First-principles data

Crystal  Symmetry  Case  Theory  a-axis length [Å]  Lattice constant c [Å]  ρ [g/cm^3]  Average nearest-neighbor distance ⟨d_NN⟩ [Å]  d_min(Ru–first shell) [Å]  Longest center-to-vertex distance in the Ru coordination polyhedron [Å]
CoRuSi2  P4mm, tetragonal  P = 9 GPa  GGA-PBE  3.038  5.145  7.560  2.311  2.392  3.038